Simulation summary

Compound	Symmetry	Functional	Density of states within about 0.2 eV of the Fermi level [states/eV per atom]
TaFeB4	P6/mmm	DFT (LDA)	0.399